Q: What does HSE06@PBE give for Ba2ZrPbO6 (I4/m) (+1.6% biaxial strain in the (001) plane, other dimensions held)?
A: The theoretical band gap is 3.60 eV.

Q: What does DFT-PBEsol give for Co5Pd (Cm) (spins ferromagnetic)?
A: The net moment is 1.44 μB per atom.

Task: estimate the PBE+D2 result for manganous chloride (P-3m1) (remark: not the ground state).
Answer: largest spin moment on one atom 4.369 μB and energy relative to the R-3m structure 0.12 meV/atom

Q: What does DFT-PBEsol give for InGa3N4 (P-4m2) (+1.2% biaxial strain in the (001) plane)?
A: The energy relative to the unstrained cell is 2.294 meV/atom and the mean in-plane stress, positive in tension is 2.526 GPa.

Q: What does DFT-PBEsol give for collapsed tetragonal CaFe2As2 (I4/mmm) (-0.8% biaxial strain in the (110) plane)?
A: The lowest optical phonon at the zone centre (negative if imaginary) is 158.3 cm⁻¹.

Task: estimate the revPBE result for WMo7N8 (P3m1).
Answer: theoretical band gap 0.00 eV

Q: What does DFT-PBEsol give for Gd2AuSn4 (P-4m2) (+2.4% uniaxial strain along [100], other dimensions held)?
A: The theoretical band gap is 0.00 eV.

Task: estimate the DFT-PBEsol result for hcp rhenium (+0.75% biaxial strain in the (0001) plane).
Answer: strain normal to the (0001) plane -0.541 %

Task: estimate the DFT-PBE result for SrFePt (Imma).
Answer: density of states within about 0.2 eV of the Fermi level 0.758 states/eV per atom, spin polarisation near the Fermi level -49.08 % and largest spin moment on one atom 2.655 μB

Task: estimate the DFT-PBE result for MoP (P-6m2).
Answer: density of states within about 0.2 eV of the Fermi level 0.403 states/eV per atom, mean Fermi velocity 6.060 10⁵ m/s, shear modulus (Hill average) 133.3 GPa, Young's modulus (Hill average) 331.5 GPa, elastic constant C11 333.4 GPa and elastic constant C12 118.9 GPa

Q: What does AM05 give for TiRuO4 (P-42_1m) (+1% uniaxial strain along [001])?
A: The density of states within about 0.4 eV of the Fermi level is 0.535 states/eV per atom.

Task: estimate the DFT-PBE result for vanadium trifluoride (R-3c).
Answer: net moment 0.50 μB per atom

Task: estimate the PET-OMat-S (machine-learned potential) result for TiTaN2 (P-3m1).
Answer: energy of formation -1.24 eV per atom

Task: estimate the GFN1-xTB (tight binding) result for GaB4N3P2 (R3m) (+3% biaxial strain in the (0001) plane).
Answer: energy relative to the unstrained cell 20.83 meV/atom and mean in-plane stress, positive in tension 11.00 GPa

Q: What does rSCAN give for an ultrathin sheet of molybdenum dioxydibromide?
A: The electron affinity is 5.78 eV.

Q: What does DFT-PBE give for SnGeSi14 (P-42m) (+0.8% biaxial strain in the (001) plane)?
A: The strain normal to the (001) plane is -0.597 %.

Task: estimate the PET-MAD-S 1.6 (machine-learned potential) result for CdZn3S3Se (Cm).
Answer: shear modulus (Hill average) 26.17 GPa, Young's modulus (Hill average) 69.46 GPa, Poisson's ratio (Hill average) 0.327, longitudinal speed of sound in a polycrystal 4.699 km/s, transverse speed of sound in a polycrystal 2.381 km/s and elastic Debye temperature 284.7 K

Q: What does PET-OMat-S (machine-learned potential) give for Ti4C3N (Pm-3m)?
A: The lowest optical phonon at the zone centre (negative if imaginary) is 287.0 cm⁻¹.

Task: estimate the DFT-PBE result for PbHgS2 (P-4m2).
Answer: hole mass (harmonic mean over directions) 1.047 m_e

Q: What does PET-MAD-S 1.6 (machine-learned potential) give for CdPbS2 (P4/mmm) (remark: without LO-TO splitting)?
A: The top optical phonon is 166 cm⁻¹.

Task: estimate the GFN1-xTB (tight binding) result for In2Ga2AlN5 (Imm2).
Answer: volume 14.2 Å³ per atom

Task: estimate the DFT (r2SCAN) result for Zr5Nb2N7 (C2/m).
Answer: volume 11.7 Å³ per atom

Task: estimate the DFT-PBEsol result for Al4SbAs3 (P-43m).
Answer: mean electron mass 0.14 electron masses

Q: What does DFT (r2SCAN) give for Sr2HfRuO6 (P4/mmm) (remark: doubtful: it includes the strain energy of another functional's geometry)?
A: The energy of formation is -2.89 eV per atom.